We ran a mean-field microkinetic model on optB88-vdW//rev-vdW-DF2 (worse than guessing on published processes) on thermal ALD of NbSi2 on Si-terminated NbSi2(10-12) from NbH3Cp2, then SiH3CH3 (doses: 10 Pa for 2 s then 100 Pa for 10 s, with 5 s purges) (remark: this model missed its lab check; the model has no sink for the precursor's carbon, so any that stays limits growth; saturation is unsure, as dense layers rebuild the surface; no growth of NbSi2, with solid NbC favoured; that may be false, as this functional puts deposition too far uphill) and found that its net Nb GPC at 100 °C is 0.00 atoms/nm² and its net Si GPC at 100 °C is 0.00 atoms/nm².